Simulation summary

Within HSE06+SOC, electrons as charge carriers in WO2(SeO3) [Cc, #9] is found to have a Seebeck coefficient at 900 K (doping 1e+18 per cm³) of -812 μV/K, a Seebeck coefficient at 900 K (doping 1e+19 per cm³) of -614 μV/K, a Seebeck coefficient at 900 K (doping 1e+20 per cm³) of -415 μV/K and a Seebeck coefficient at 900 K (doping 1e+21 per cm³) of -212 μV/K.
Hole transport in NaLaMgWO6 [C2/m, #12] was studied in r2SCAN+SOC, where its Seebeck coefficient at 900 K (doping 1e+18 per cm³) equals 853 μV/K, its Seebeck coefficient at 900 K (doping 1e+19 per cm³) equals 654 μV/K, its Seebeck coefficient at 900 K (doping 1e+20 per cm³) equals 456 μV/K and its Seebeck coefficient at 900 K (doping 1e+21 per cm³) equals 261 μV/K.
Electrons in HgTe [F-43m] was studied in r2SCAN+SOC (remark: The undoped crystal's own electrons and holes change the coefficient by 10 μV/K or more up to 10¹⁸ per cm³ at 300 K, up to 10¹⁹ at 600 K and up to 10¹⁹ at 900 K, and the second set's often at heavier doping and lower temperature too. Those values hang on the gap, and on giving electrons and holes the same relaxation time. r2SCAN can close a real gap. HSE06 gives these bands no gap), where its Seebeck coefficient at 900 K (doping 1e+18 per cm³) equals -42 μV/K, its Seebeck coefficient at 900 K (doping 1e+19 per cm³) equals -72 μV/K and its Seebeck coefficient at 900 K (doping 1e+20 per cm³) equals -94 μV/K.
Hole transport in BaSr2Bi2 [P-3m1, #164] was studied in r2SCAN+SOC (remark: The undoped crystal's own electrons and holes change the coefficient by 10 μV/K or more up to 10¹⁸ per cm³ at 900 K, and the second set's often at heavier doping and lower temperature too. Those values hang on the gap, and on giving electrons and holes the same relaxation time. r2SCAN usually makes a gap too narrow. HSE06 gives these bands a gap of 1.01 eV), where its Seebeck coefficient at 900 K (doping 1e+18 per cm³) equals 428 μV/K, its Seebeck coefficient at 900 K (doping 1e+19 per cm³) equals 498 μV/K, its Seebeck coefficient at 900 K (doping 1e+20 per cm³) equals 308 μV/K and its Seebeck coefficient at 900 K (doping 1e+21 per cm³) equals 139 μV/K.